Calculated properties

- amorphous In-Ga oxide (In:Ga = 1:5), O atom (bonded to 3 Ga at 1.86 to 2.10 Å), defect-free, quenched sample 2: LAK on r2SCAN geometries (remark: such values missed their lab check; a learned potential made the glass) ¹⁷O QCC (C_Q) 5.18 MHz
- (10-10) surface of wurtzite ZnO with 6.0 HBr per nm² adsorbed on the bare surface, periodic surface cell, 1.34 nm² in area: r2SCAN+rVV10 (remark: a rebuilt layer, which a real surface needn't reach) Q_Bader (mean, before modification) of surface O that ends up bonded to 1 added H -1.25 e, average Bader charge on surface O atoms with 1 added H, after surface modification -1.27 e, mean interatomic distance, prior to modification, along the O–Zn back bonds that stay intact, for surface O binding 1 added H 1.897 angstrom, dbb(O–Zn), mean over intact back bonds, after modification, surface O bonded to 1 added H 2.014 angstrom
- hexagonal GaN, Cr dopant on a Ga site (Cr_Ga), charge 0, spin 3/2, about C1 symmetry, nucleus: Cr with 4 N at 1.95 to 1.99 Å, part of the defect and with the most spin: DD-PBE0 on HSE06 geometries (remark: transition-metal guests' couplings missed their lab check; the orbital term is left out, and may be large) isotropic ⁵³Cr hyperfine coupling constant 20.9 MHz, chromium-53 anisotropic hyperfine coupling T (A∥ = a_iso + 2T) 4.88 MHz
- aqueous conversion of [VCl(OH)(H2O)4]⁺ (octahedral, triplet) to [VCl(OH)(H2O)3]⁺ (trigonal bipyramidal, triplet), mass-balanced with liquid-phase water: PBE0-D3(BJ)/SMD//B3LYP-D4 with no outer waters (remark: not checked against measurements) standard-state Gibbs free energy change (25 °C) 17.4 kJ/mol
- substitutional defect Cu_Ga in an unsupported GaS sheet one monolayer thick: rev-vdW-DF2 (remark: a lower bound, as the guest's own compounds aren't counted; not checked against measurements) E_f (q = 0, Ga-rich, μ_Cu = μ(fcc Cu)) 1.70 eV, E_f (q = 0, S-rich, μ_Cu = μ(fcc Cu)) 0.42 eV
- aqueous Si(OH)2F-OSiH3 + HF2⁻ reaction (Si–O cleavage, SiO2 cluster model), explicit solvation by 3 further H2O, 1 mol dm⁻³ etchant, by an associative mechanism: ωB97M-V/C-PCM//B3LYP-D4 (remark: this method missed its lab check; the change with temperature is unreliable) log10 of the reaction rate per bond in 1/s from the Eyring equation at 80 °C with 1 M etchant 5.5
- germanium (space group Fd-3m) substitutionally doped with antimony to 8.1×10²⁰ atoms/cm³ (1.85 atomic percent), periodic neutral impurities, r2SCAN lattice of the undoped host, spin-orbit coupling neglected, conduction band minimum taken at the L point: LAK on r2SCAN geometries (remark: not checked against measurements) relative band velocity at EF (doped/undoped, with the dopant-array band-folding correction) 1, Bloch spectral weight of the unfolded band at the Fermi level EF 97 %, site-projected band weight on Sb (Fermi surface) 4.8 %, fraction of the band on the replaced host atom prior to doping, at the Fermi surface 1.9 %
- sublimation 1/2 Cu2(C10H21N2)2(s) → CuC10H21N2(g) (C10H21N2 has SMILES CCC(C)N=C(C)[N-]C(C)CC), disordered molecular crystal modeled as ordered, space group C2/c, 2 formula units in the primitive cell: r2SCAN-D4//rev-vdW-DF2 (remark: the same calculation in rev-vdW-DF2 missed its lab check on differences between like compounds; the crystal's structure is less sure, from a coarse mesh) static sublimation energy without vibrational contributions 301.0 kJ/mol, sublimation enthalpy ΔH_sub at 298 K 295.4 kJ/mol
- rutile TiO2 with 2 Y_Ti and 1 V_O per 8-f.u. cell, (101) epilayer commensurately strained on RuO2, most stable atomic arrangement identified, sp. gr. P1, crystallographic axes of ideal rutile: PBEsol on r2SCAN+rVV10 geometries (remark: not checked against measurements; the rutile cell is partly reconstructed) a-axis Born effective charge averaged over the O atoms -2.64 e, bb component of the Born effective charge tensor averaged over O sites -2.63 e, mean oxygen Born dynamical charge along c -2.89 e
- gas-phase dissociative ionization e⁻ + SbCl2(OMe) → SbCl2 + OCH3⁺ (rearranged) + 2 e⁻: r2SCAN-D4//ωB97X-D3(BJ) (remark: not checked against measurements) thermochemical threshold at 0 K 10.37 eV
- wurtzite AlN with In on 4.17% of the cation sites, stress-free, one quasi-random Al46In2N48 cell, uniform polarization reversal through the layered hexagonal structure: r2SCAN+rVV10 (remark: this method missed its lab check; real films switch at far lower fields) ideal coercive field from the steepest point of the switching energy profile, forward 33.1 MV/cm, homogeneous-switching coercive field from the path's steepest slope, backward 33.1 MV/cm
- Pd2 Si1 in P-62m, No. 189, N_i diffusion: RPBE on rescaled r2SCAN geometries (remark: not checked against measurements) classical migration barrier in the [001] direction (no zero-point correction) 1.05 eV, Em along [001] (incl. r2SCAN ZPE) 1.07 eV
- BH3 adsorbed on Mo(110) precovered with 8.0 O per nm², 1.12 nm² cell: RPBE//rev-vdW-DF2 (remark: the same calculation in rev-vdW-DF2 missed its lab check on clean surfaces; the layer rearranges into a higher form than its reference, and a lower one may exist) adsorption energy (negative values indicate binding) -1.43 eV, adsorption energy relative to that on the clean surface (positive = destabilized) 1.01 eV
- SiO2 on Si0.75Ge0.25(001) strained to Si, Si dangling bond (backed by two Si and one Ge, a centre of the Pb family) near the interface, 0.9 Å into the Si0.75Ge0.25 from interface 1, total charge 0, reaction: Si-H → H in one of that atom's back bonds: r2SCAN (remark: one path at one site in one model; the same calculation in HSE06 missed its lab check) ΔE‡ (forward) 1.71 eV, reverse energy barrier 0.07 eV, energy of the final state relative to the initial state 1.64 eV
- the reaction SiCl2I2* → SiClI2* + Cl* on Si-terminated Mo3Si(110): optB88-vdW//rev-vdW-DF2 (remark: the same calculation in rev-vdW-DF2 missed its lab check; the barrier may be too low, as DFT didn't follow the whole path) intrinsic activation energy of the surface step, from the adsorbed reactant 0.37 eV, apparent activation energy relative to the gas-phase reactant -1.80 eV
- Al1 N1 Ti2 in P6_3/mmc, No. 194: TASK (remark: not checked against measurements) G/A (ballistic) across (0001) 0.476 ×10¹⁵ S/m², G/A (ballistic) across (10-10) 0.534 ×10¹⁵ S/m², G/A (ballistic) across (11-20) 0.536 ×10¹⁵ S/m², G/A (ballistic) across (10-11) 0.548 ×10¹⁵ S/m², mean ballistic G/A, averaged over all planes 0.551 ×10¹⁵ S/m²